Simulation summary

Ni on Mg's site in MgO (Fm-3m) (charge +1, spin 1/2, about D4h symmetry, nucleus: Mg with 6 O at 2.07 to 2.31 Å, 4.25 Å from the atom with the most spin, mean of 4 alike) was studied in r2SCAN on HSE06 geometries (remark: the isotropic part lacks core polarization), where its A_iso(²⁵Mg) equals -0.55 MHz and its ²⁵Mg axial hyperfine parameter b (A∥ = a + 2b) equals -0.06 MHz. Within r²SCAN, thallium-doped 4H-SiC (P6_3mc) containing 3.0×10²¹ cm⁻³ of substitutional Tl_Si (6.25% of that sublattice) (periodic array of neutral dopants, site beside 4 C (hexagonal), at the undoped r2SCAN lattice, site symmetry 3m, no spin-orbit coupling) (remark: not checked against measurements; another form is close in energy, and other methods may prefer it; its carriers are neither clearly free nor bound; the conduction band edge is ill-defined) is found to have a spin-down (minority) shift on doping of the lowest branch of the split conduction band edge of -0.087 eV, a spectral weight of the lowest minority-spin CBM-derived level of 21 %, an energy shift on doping of the second-lowest component of the split conduction band minimum in the minority-spin channel of 0.145 eV, a spectral weight of the second-lowest CBM-derived level (minority spin) of 24 %, a doping shift of the third-lowest level of the split conduction-band edge in the minority-spin channel of 0.594 eV and a spectral weight of the third-lowest level into which the conduction band edge splits, minority spin of 32 %. Within RPBE, HfO2 (Pca21) (polar orthorhombic structure, axes b < c < a, in tension along [001], other stresses relaxed) is found to have a σ_true at 1% tensile strain of 3.26 GPa, a σ_true at 2.5% tensile strain of 8.06 GPa, a σ_true at 3.8% tensile strain of 11.8 GPa, a σ_true at 4.4% tensile strain of 13.6 GPa and a σ_true at 5% tensile strain of 15.0 GPa. The band of the bend of OH bonded to Ga and In (the 3rd highest in wavenumber of 3 such; one mode per cell) at the reacting site after the step O-H* + O-SiH2(NEt2)* → (O)2SiH2* + HNEt2 (earlier: SiH2(NEt2)2 binds at O-H and loses NEt2 as HNEt2) on amorphous InGaZnO4 slab bearing 6.9 OH per square nanometer of surface (1.2 nm² cell) was studied in PBEsol (remark: not checked against measurements; one small patch, and a learned potential made the glass; the product may have lower forms; rough, from few k-points), where its IIR per cell (in-plane, x + y) equals 48 km/mol. Within HSE06 ΔSCF on r2SCAN+rVV10 geometries, a surface Si atom (bonded to 3 N, and to C of the adsorbate; 0.3 Å below the adsorbate-free surface's top heavy atom) beside reacted Pt(MeCp)Me3 (split into C9H15Pt (on N and Si) and H (on N)) on pristine β-Si3N4(0001) (coverage 0.67 per nm²) (remark: its lab check passed, but had no case like this; the surface is metastable, as it has a lower form; other products may be lower) is found to have a Si 2p3/2 binding energy (referenced to the vacuum level of the adsorbate-free surface, calibrated to one measured line) of 106.39 eV and an EB(Si 2p3/2) − EB(substrate Si 2p3/2) of -0.42 eV. An O atom (bonded to 2 In and 2 Zn at 1.97 to 2.27 Å) in non-crystalline In-Zn oxide of metal composition In:Zn = 1:1 (defect-free, quenched sample 5) was studied in r2SCAN with semicore states (remark: such values missed their lab check; a learned potential made the glass), where its electric quadrupole coupling constant C_Q of the O-17 nucleus equals 2.29 MHz. An O atom (bonded to 1 Ga and 3 Zn; 2.93 Å from the defect) at an O vacancy with one H 3.7 Å away (charge -1; as H on metal; the missing O was bonded to 1 Ga and 3 Zn; the metals nearest to the vacant site are Ga at 1.3 Å, Ga at 1.7 Å, Zn at 2.3 Å, Zn at 3.3 Å and Zn at 3.4 Å) in amorphous InGaZnO_x (In/Ga/Zn molar ratio 1/3/6) was studied in r²SCAN (remark: such values missed their lab check; a learned potential made the glass; metals trap two of the electrons, and in HSE06 such forms are almost never as stable as charge +1), where its electric quadrupole coupling constant C_Q of the O-17 nucleus equals -2.56 MHz and its ηQ equals 0.47. the reaction CH3CH2I* → CH2CH2I* + H* on Rh(111) precovered with 6.0 Cl per nm² (1.01 nm² cell) was studied in harmonic transition-state theory on r2SCAN+rVV10//rev-vdW-DF2 (remark: the same calculation in rev-vdW-DF2 missed its lab check on clean surfaces' barriers; the slab's lower magnetic state isn't used), where its 200 °C forward rate constant, log10(k/s⁻¹) equals 1.2, its 300 °C forward rate constant, log10(k/s⁻¹) equals 3.1, its 400 °C forward rate constant, log10(k/s⁻¹) equals 4.4 and its log10(k_rev/s⁻¹) at 300 °C, per site at unit coverages equals 8.4. Within rev-vdW-DF2, an ordered monolayer of the amine C10H6F17N (R-NH2 → RNH2*, R = 1H,1H,2H,2H-perfluorodecyl) on (100) face of bare copper (3.16 molecules per nm², 1 per cell) (remark: this kind of calculation missed its lab check; such tilts were far too large) is found to have a chain tilt θt away from the perpendicular to the surface of 44 deg. the second transition state in the aqueous cleavage of the W-N bond of WO2(OH)-NHWO2OH (a cluster model of the oxidised surface of a nitride of W) by F⁻ (3 further explicit waters, etchant at 1 mol/L, a path on which the metal first binds the new group; at this point: W-N breaks) was studied in ωB97M-V/SMD//B3LYP-D4, where its IAO partial charge of the central W equals 2.12 e and its IAO partial charge of the leaving nitrogen atom equals -0.95 e. Within LAK ΔSCF on r2SCAN geometries, an O atom (neighbours Zn at 2.00 Å (which has 3 O), Zn at 2.04 Å (4 O), In at 2.12 Å (5 O), In at 2.17 Å (6 O); 2.07 Å from the defect) at an O vacancy holding one H (charge +1; as H on metal; the missing O was bonded to 3 In and 1 Zn; nearest metals In at 2.0 Å, In at 2.3 Å, Zn at 2.6 Å, In at 2.7 Å and In at 3.6 Å) in non-crystalline In-Zn oxide of metal composition In:Zn = 1:3 (remark: not checked against measurements; a learned potential made the glass; without the cell's charged background, about 0.2 eV higher per unit of positive charge) is found to have an O 1s core-level shift (CLS) from the mean O binding energy in the pristine film of 0.21 eV. Within DD-PBE0 + transition-state theory with r2SCAN prefactors, interstitial H in amorphous In-Sn-Zn oxide (In:Sn:Zn = 1:1:1) (150-atom sample no. 4) (remark: a learned potential made the glass; the activation energy is too high, to judge by measurements on In-Ga-Zn oxides) is found to have a log₁₀(D / cm² s⁻¹) in charge state +1 at 100 °C of -18.9, a log₁₀(D / cm² s⁻¹) in charge state +1 at 200 °C of -15.1, a log₁₀(D / cm² s⁻¹) in charge state +1 at 300 °C of -12.7 and a log₁₀(D / cm² s⁻¹) in charge state +1 at 400 °C of -11.0. Within HSE06, Pca2₁ Hf0.5Zr0.5O2 with Sr on 3.12% and Ta on 6.25% of the cation sites (stress-free, one quasi-random Zr15Hf14Ta2SrO64 cell, single domain, axis 1 the long one and 3 along the polarization as counted from fluorite) (remark: not checked against measurements) is found to have a C44 of 91 GPa, a C55 of 83 GPa and a C66 of 124 GPa. In on Ga's site next to Mn on Ga's site in wurtzite GaN (P63mc) (charge +2, spin 1, about C1 symmetry, nucleus: Ga with 4 N at 1.92 to 2.04 Å, 3.19 Å from the atom with the most spin) was studied in HSE06 (remark: the isotropic part lacks core polarization), where its smallest-magnitude principal value of the ⁶⁹Ga hyperfine tensor equals 25.6 MHz, its intermediate-magnitude principal value of the ⁶⁹Ga hyperfine tensor equals 25.8 MHz and its gallium-69 hyperfine parameter along the principal axis of strongest coupling equals 30.8 MHz. An O atom (bonded to 1 In and 2 Ga; 2.18 Å from the defect) at an O vacancy (charge 0; the missing O was bonded to 4 Ga; nearest metals Ga at 1.9 Å, Ga at 1.9 Å, Ga at 2.4 Å, Ga at 2.8 Å and Ga at 3.1 Å) in non-crystalline In-Ga oxide of metal composition In:Ga = 1:5 was studied in HSE06 on r2SCAN geometries (remark: such values missed their lab check; a learned potential made the glass; includes a lasting rearrangement of the glass; the sign means little, as η is near 1), where its electric quadrupole coupling constant C_Q of the O-17 nucleus equals 3.91 MHz. Within HSE06 on r2SCAN+rVV10 geometries, vacancy-compensated Si-doped AlN in the layered hexagonal phase, kept flat, with 6.25% Si and 2.08% vacancies per cation site (clamped to the wurtzite phase's (0001) plane at -1% biaxial strain, one quasi-random Al44Si3N48 cell) (remark: this method missed its lab check) is found to have a calculated Eg (counting any defect levels) of 4.7 eV. copper on the silicon site near the SiO2/silicon(001) interface (3.6 Å into the Si from interface 1) was studied in r²SCAN (remark: one site in one model; one charge is only metastable), where its +1/0 trap level above the silicon valence band edge equals -0.16 eV and its -1/-2 trap level above the silicon valence band edge equals 0.97 eV. Mg on Al's site next to a vacancy of O in rhombohedral LaAlO3 (R-3c) (in its lowest form at each charge) was studied in DD-r2SCAN (remark: rough, as the host's stress is far from linear; not checked against measurements), where its pressure coefficient of ε(+1/0) − EV equals 0 meV/GPa and its pressure coefficient of EC − ε(+1/0) equals -8 meV/GPa. Within rev-vdW-DF2//r2SCAN+rVV10, the reaction O-H* + O-B(OH)2* → (O)2B(OH)* + H2O (condensation; following O-H* + BCl3 → O-BCl2* + HCl and then O-BCl2* + H2O → O-BCl(OH)* + HCl and then O-BCl(OH)* + H2O → O-B(OH)2* + HCl; the grafted B is bonded to one O of the surface) on amorphous SiO2 with 4.1 OH groups per square nanometer (1.45 nm² cell) (remark: not checked against measurements; one patch of a glass that a learned potential made) is found to have a ΔE‡ of 0.68 eV and an activation energy of the reverse reaction starting from the adsorbed products of 0.86 eV. Within LAK on r2SCAN geometries, an O atom (neighbours Ga at 1.86 Å (which has 3 O), In at 2.06 Å (5 O), In at 2.21 Å (5 O); 2.45 Å from the defect) at an O vacancy holding one H (charge -1; as H on metal; the missing O was bonded to 2 In and 2 Ga; nearest metals Ga at 1.8 Å, In at 2.3 Å, In at 2.6 Å, Ga at 3.4 Å and Ga at 3.5 Å) in non-crystalline In-Ga oxide of metal composition In:Ga = 3:1 (remark: such values missed their lab check; a learned potential made the glass; the structure isn't a minimum in HSE06; it may ionize in a larger cell; metals trap two of the electrons, and in HSE06 such forms are almost never as stable as charge +1; includes a lasting rearrangement of the glass) is found to have an electric quadrupole coupling constant C_Q of the O-17 nucleus of 5.73 MHz and a ηQ of 0.29. Within HSE06, C on O's site in a stack of amorphous HfO2 and amorphous SiO2 between TiN(001) electrodes with 1.7 more O per nm² (in the electrode's outer plane at interface 2 (with the amorphous SiO2), at a site bonded to 1 Si + 1 Ti, 8.6×10¹³ per cm²) (remark: one site in one model; the defect moves or rebonds away from this site; includes a wider rearrangement of the stack; not checked against measurements) is found to have a defect formation energy (DFE) at the electrode's EF, w.r.t. C(graphite) and molecular O2 of 6.39 eV. Within HSE06, a nearest-neighbor Be_Si–O_i pair in 4H-CSi (4H polytype, charge -1, spin 1/2, on the quasi-cubic site of Si, about Cs symmetry, nucleus: Si with 4 C at 1.81 to 1.88 Å, 1.81 Å from the atom with the most spin, mean of 2 alike) (remark: the isotropic part lacks core polarization) is found to have a ²⁹Si principal hyperfine coupling constant (smallest in magnitude) of 34.1 MHz, an intermediate-magnitude principal value of the ²⁹Si hyperfine tensor of 34.8 MHz and a ²⁹Si A-tensor eigenvalue of greatest magnitude of 37.7 MHz. Within LDA on r2SCAN+rVV10 geometries, a freestanding (100)-oriented rutile TiO2 (P42/mnm) film 6 cation layers thick (2×2 cell, with 1 × (O replaced by 2 Cl) on each face per 54 Å² cell) (remark: not checked against measurements) is found to have a surface energy (mean of both faces, relative to the crystal and free HCl and H2O at 0 K) of 0.8 J m-2, a ΔE per O → 2 Cl exchange vs. the bare slab (HCl in, H2O out, negative if favorable) of -0.948 eV and a vacuum-level difference ΔE_vac between the two sides (absolute value) of 0.02 eV. Within harmonic transition-state theory on rev-vdW-DF2, the reaction ScCp2Cl* → Sc(cyclo[CCHCHCHCH])CpCl* + H* on Al/Sc-terminated Al3Sc(111) precovered with 15.3 Al per nm² (2.03 nm² cell) (remark: this method missed its lab check on clean surfaces' barriers; the surface itself rearranges; the layer rearranges into a higher form than its reference, and a lower one may exist; may be too fast, as any rise to the separated fragments isn't counted) is found to have a 200 °C forward rate constant, log10(k/s⁻¹) of -0.7, a 300 °C forward rate constant, log10(k/s⁻¹) of 1.6 and a 400 °C forward rate constant, log10(k/s⁻¹) of 3.3. Within DD-RSH-CAM, the Nb_Al defect in indium aluminum nitride InAl7N8 (Cm) (an ordered alloy, on the 4b site with 4 N neighbours at a mean 1.90 Å) is found to have a zero-phonon energy for hole capture at a centre of charge +1 of 3.00 eV, a Franck–Condon shift for hole capture at charge +1 of 0.80 eV, a mean phonon energy ħω for hole capture at q = +1 of 88 meV, a Huang–Rhys factor S (lower bound, hole capture, q = +1) of 9.1, a classical hole capture barrier from the configuration coordinate diagram (initial charge +1) of 1.51 eV and an emission peak energy for radiative hole capture in charge state +1 of 2.20 eV. the third transition state in the aqueous cleavage of the Si-Ge bond of Si(OH)2-Ge on an edge of a ten-atom cage cut from silicon and capped with H, as on a (100) face, with Si elsewhere (a cluster model of SiGe) by F⁻ (3 further explicit waters, etchant at 1 mol/L, associative path; at this point: H transfer) was studied in ωB97M-V/SMD//B3LYP-D4, where its IAO partial charge of the central Si equals 1.61 e and its IAO partial charge of the leaving germanium atom equals -0.27 e. Within PBEsol on HSE06 geometries, interstitial H (charge -1; 0.4 Å into the amorphous SiO2 from the interface; nearest its centre are H at 0.0 Å, Zr at 1.8 Å and O at 2.6 Å) in a stack of amorphous ZrO2 on amorphous SiO2 (remark: atoms' shifts narrowly missed their lab check; one small model of the interface; includes a wider rearrangement of the stack) is found to have an initial-state ΔBE(O 1s) due to the defect (single atom, lower ΔBE of 2 site types 3.5 Å from defect center) of -0.15 eV, a defect-induced chemical shift of the oxygen 1s binding energy (initial state, one atom, higher-valued of 2 environments at 3.5 Å from the defect centre) of 0.06 eV and a defect-induced initial-state ΔEB(Si 2p) for one atom at a distance of 3.6 Å from the defect center of -0.15 eV. A Ga atom (bonded to 4 O; 3.54 Å from the defect) at an O vacancy holding one H (charge +1; as H on metal; the missing O was bonded to 2 Ga and 1 Zn; nearest metals Ga at 1.7 Å, Ga at 2.2 Å, Zn at 2.7 Å, Ga at 2.9 Å and Ga at 3.5 Å) in amorphous In-Ga-Zn oxide (In:Ga:Zn = 1:4:1) was studied in LAK on r2SCAN geometries (remark: such values missed their lab check; a learned potential made the glass; the sign means little, as η is near 1), where its ⁷¹Ga QCC (C_Q) equals 17.0 MHz. Within r2SCAN+rVV10, the C_Al defect in gallium aluminum antimonide GaAlSb2 (P-4m2) (an ordered alloy) is found to have a QTAIM charge of the C atom with the defect in the +1 charge state of -1.12 e, a QTAIM charge of the C atom with the defect in the 0 charge state of -1.01 e and a QTAIM charge of the C atom with the defect in the -1 charge state of -0.91 e. hexagonal MoS2 (2H, P63/mmc) with 6.25% Se occupancy of the S site (2.3×10²¹ Se atoms/cm³) (bulk layered crystal, periodic array of neutral dopants, at the undoped r2SCAN+rVV10 lattice, no spin-orbit coupling) was studied in HSE06 on r2SCAN+rVV10 geometries (remark: not checked against measurements), where its no. of free carriers per dopant (host conduction or valence band) equals 0.00, its calculated energy gap of the pure host crystal equals 1.489 eV and its calculated bandgap from the top of the filled bands to the bottom of the empty bands in the doped cell, on the sampled k-mesh equals 1.446 eV. Within r²SCAN, AsB (F-43m) (in uniaxial strain normal to (100), lateral lattice held) is found to have a volume strain εV in tension at ε = 1.2% of 1.2 %, a volume strain εV in tension at ε = 3% of 3.0 %, a volume strain εV in tension at ε = 6% of 6.0 %, a volume strain εV in tension at ε = 9% of 9.0 %, a volume strain εV in tension at ε = 12% of 12.0 % and a volume strain εV in tension at ε = 15% of 15.0 %. a free-standing 1H-MoS2 monolayer with one top-face S monovacancy and a single Cl atom on the sheet (at the transition state for passing through) was studied in RPBE-D3(0) on r2SCAN+rVV10 geometries (remark: bonds of the sheet break open; new bonds form within the sheet; the guest pulls one of the sheet's atoms from its place), where its total spin moment Ms equals 1 μ_B.